DFT results

We ran HSE on Au7Co (Fm-3m) (remark: not the ground state) and found that its compression modulus is 145 GPa. We ran MACE-MPA-0 (machine-learned potential) on the lithium ruthenium arsenide LiRuAs (P-62m, no. 189) and found that its compression modulus is 100 GPa. We ran r²SCAN on chalcopyrite CdGeP2 (I-42d, no. 122) and found that its compression modulus is 74 GPa. We ran PET-OMat-S (machine-learned potential) on the titanium tin nitride Ti2SnN (R3m, no. 160) and found that its compression modulus is 144 GPa. We ran SevenNet-0 (machine-learned potential) on Ca2NaKF2Br4 (Amm2, no. 38) and found that its compression modulus is 21 GPa. We ran PET-OMAD-S (machine-learned potential) on MgBe3O4 (P63mc) and found that its compression modulus is 178 GPa. When intermetallic AgCu8 (I4/mmm, no. 139) is calculated with EAM (force field), the compression modulus is 141 GPa. When PdS6F2 (C2/m, no. 12) is calculated with rVV10, the compression modulus is 26 GPa. When the cesium yttrium telluride CsYTe2 (P6_3/mmc, no. 194) is calculated with GGA-PBEsol, the compression modulus is 29 GPa. We ran GGA-PBEsol on intermetallic WTi5 (C2/m, no. 12) and found that its compression modulus is 132 GPa. When the hafnium titanium indium nitride HfTiInN (P-3m1, no. 164) is calculated with GGA-PBEsol, the compression modulus is 152 GPa. We ran PET-OMat-S (machine-learned potential) on AuRb3C4N4 (R3c, no. 161) and found that its compression modulus is 17 GPa.